Computed values

Calculations on interstitial F in a non-crystalline In-Ga-Zn mixed oxide (In:Ga:Zn = 1:3:2 by moles of metal) (at a site where it rests at charge -1 as a fluoride ion, with F bonded to Ga at 2.01 Å, Zn at 2.10 Å, Fermi level at the conduction band minimum, against ½F2) with DFT-HSE06 (remark: a learned potential made the glass; not checked against measurements; one site in one model) yield a defect formation energy, q = -1 of -3.09 eV.
Calculations on gaseous CH3CH2CH2CH2CH3 (10 Pa in 100 Pa of N2) with unimolecular rate theory on ωB97M-V//PBE0-D3(BJ) (remark: this method missed its lab check on main-group rates; faster routes may be missing) yield an upper-limit log10 k<sub>tot</sub> (k<sub>tot</sub> in s⁻¹), single-step unimolecular dissociation, all channels, 100 °C of -30.4, an upper-limit log10 k<sub>tot</sub> (k<sub>tot</sub> in s⁻¹), single-step unimolecular dissociation, all channels, 200 °C of -19.5, an upper-limit log10 k<sub>tot</sub> (k<sub>tot</sub> in s⁻¹), single-step unimolecular dissociation, all channels, 300 °C of -12.4, an upper-limit log10 k<sub>tot</sub> (k<sub>tot</sub> in s⁻¹), single-step unimolecular dissociation, all channels, 400 °C of -7.4 and a temperature giving an upper bound of 0.01 s⁻¹ on the total first-order rate constant for one-step unimolecular decomposition of 560 °C.
With transition-state theory with Eckart tunneling on r2SCAN-D4//ωB97X-D3(BJ), we obtain for the gas-phase reaction Hf(N(CH3)2)4 + cyclo[CH2SiH2CH2SiH2] → Hf(CH2SiH2CH2SiH2N(CH3)2)(N(CH3)2)3 (second reactant: a molecular model of a carbosilane ring of two Si; surface modeled: a low-k organosilicate) (remark: not checked against measurements; another of the model's groups binds in the highest saddle, which may lie too low) a decadic logarithm of the reaction rate constant in cm³ per molecule per second at 100 °C in the high-pressure limit of -22.4, a decadic logarithm of the reaction rate constant in cm³ per molecule per second at 200 °C in the high-pressure limit of -21.3, a decadic logarithm of the reaction rate constant in cm³ per molecule per second at 300 °C in the high-pressure limit of -20.5 and a decadic logarithm of the reaction rate constant in cm³ per molecule per second at 400 °C in the high-pressure limit of -19.8.
Calculations on the gas-phase dissociative electron attachment e⁻ + Zr(SiMe3)Cl3 → ZrCl3⁻ + SiMe3 with PBE0-D3(BJ)//ωB97X-D3(BJ) (remark: not checked against measurements; a ground state's spin is unsure) yield a reaction threshold energy from thermochemistry at 0 K of 1.08 eV.